Simulation summary

* α-cristobalite SiO2(101) surface with 4.9 single silanol groups per nm², F atom (in CF2O; bonded to C; one of 2 alike) of reacted COF2 (turned into CHF2O2 (with OH from the slab, on Si)), surface coverage 0.61 nm⁻²: PBEsol ΔSCF on r2SCAN+rVV10 geometries (remark: its lab check passed, but had no case like this; other products may be lower) F 1s core-electron binding energy (CEBE) from the adsorbate-free substrate's vacuum level on a scale anchored to one measured line 692.91 eV
* bare amorphous InGaZnO4, F atom (bonded to Mo, and to Zn of the surface) of intact adsorbed MoF6, coverage 0.86 per nm²: PBEsol ΔSCF on r2SCAN+rVV10 geometries (remark: its lab check passed, but had no case like this; one small patch, and a learned potential made the glass; partly dissociated, with a bond stretched by over 18%; a bond of the surface opens) F 1s core-electron binding energy (CEBE) from the adsorbate-free substrate's vacuum level on a scale anchored to one measured line 690.78 eV
* TaN(100) (cubic, clean, distorted), F atom (bonded to Ta of the surface) of reacted HF (split into F (on Ta) and H (on Ta)), surface coverage 0.65 nm⁻²: RPBE ΔSCF on r2SCAN+rVV10 geometries (remark: its lab check passed, but had no case like this; the thin slab distorts; the surface is metastable, as it has a lower form; the slab is probably too thin, so it may be 0.4 eV off; other products may be lower) F 1s binding energy (referenced to the Fermi level, calibrated to one measured line) 684.26 eV
* clean (010)-oriented NiSi surface (Pnma convention, b shorter than a and c), F atom (bonded to W, and to Ni of the surface) of intact adsorbed WF6, surface coverage 0.89 nm⁻²: r2SCAN ΔSCF on r2SCAN+rVV10 geometries (remark: its lab check passed, but had no case like this; the thin slab distorts; the surface is metastable, as it has a lower form; partly dissociated, with a bond stretched by over 18%; at best metastable, as a reacted form is lower) F 1s binding energy (referenced to the Fermi level, calibrated to one measured line) 684.69 eV
* adsorbate-free Ru(0001), F atom (bonded to C; F-C 1.35 Å; one of 2 alike) of intact adsorbed hexafluorobutadiene, surface coverage 0.99 nm⁻²: r2SCAN ΔSCF on r2SCAN+rVV10 geometries (remark: its lab check passed, but had no case like this) F 1s binding energy (referenced to the Fermi level, calibrated to one measured line) 686.00 eV
* amorphous SiO2 on an amorphous InGaZnO4 substrate (structural model 2), added F atom (bonded to 1 Ga at 1.95 Å and 1 In at 2.14 Å with an angle of 144°; 3.5 Å into the amorphous InGaZnO4 from the interface) at an O vacancy with added 2 F (charge 0; 2.0 Å into the amorphous InGaZnO4 from the interface) in a stack: r2SCAN ΔSCF on HSE06 geometries (remark: atoms' shifts narrowly missed their lab check; one small model of the interface) F 1s core-electron binding energy (CEBE) relative to E_v of amorphous InGaZnO4, after one-point calibration to experiment 682.60 eV
* bare monoclinic HfO2(-111), F atom (bonded to Hf of the surface) of reacted MoF6 (split into F5Mo (on Hf and O) and F (on Hf)), coverage 0.76 per nm²: PBEsol ΔSCF on r2SCAN+rVV10 geometries (remark: its lab check passed, but had no case like this; other products may be lower) F 1s core-electron binding energy (CEBE) from the adsorbate-free substrate's vacuum level on a scale anchored to one measured line 689.11 eV
* clean Si-Co-Si trilayer-terminated CoSi2(111), F atom (in F4Mo; bonded to Mo; one of 3 alike) of reacted MoF6 (split into F4Mo (on Co and Si) and 2 × F (on Si)), surface coverage 0.91 nm⁻²: PBEsol ΔSCF on r2SCAN+rVV10 geometries (remark: its lab check passed, but had no case like this; other products may be lower) F 1s binding energy (referenced to the Fermi level, calibrated to one measured line) 684.42 eV
* TiSi2(001) (Strukturbericht C54, clean surface), F atom (bonded to C; F-C 1.34 Å; one of 2 alike) of intact adsorbed hexafluoroacetylacetone (enol), surface coverage 0.64 nm⁻²: r2SCAN ΔSCF on r2SCAN+rVV10 geometries (remark: its lab check passed, but had no case like this; the thin slab distorts; the surface is metastable, as it has a lower form) F 1s binding energy (referenced to the Fermi level, calibrated to one measured line) 688.83 eV
* Cl-terminated Si(100)-(2×1) (one Cl per dimer atom), F atom (in CF2; bonded to C; one of 2 alike) of reacted CF2 (inserted into a surface Si-Si bond), surface coverage 0.85 nm⁻²: HSE06 ΔSCF on r2SCAN+rVV10 geometries (remark: other products may be lower) F 1s core-electron binding energy (CEBE) from the adsorbate-free substrate's vacuum level on a scale anchored to one measured line 691.43 eV
* bare MgO (100) substrate, F atom (bonded to C, and to Mg of the surface; one of 2 alike) of intact adsorbed CF2, surface coverage 0.71 nm⁻²: PBEsol ΔSCF on r2SCAN+rVV10 geometries (remark: its lab check passed, but had no case like this; at best metastable, as a reacted form is lower) F 1s core-electron binding energy (CEBE) from the adsorbate-free substrate's vacuum level on a scale anchored to one measured line 690.64 eV
* amorphous Al2O3 surface with OH at an areal density of 7.2 nm⁻², F atom (bonded to Al of the surface) of reacted F2 (split into 2 × F (on Al)), surface coverage 0.90 nm⁻²: PBEsol ΔSCF on r2SCAN+rVV10 geometries (remark: its lab check passed, but had no case like this; one small patch, and a learned potential made the glass; the surface is metastable, as it has a lower form; other products may be lower) F 1s core-electron binding energy (CEBE) from the adsorbate-free substrate's vacuum level on a scale anchored to one measured line 690.35 eV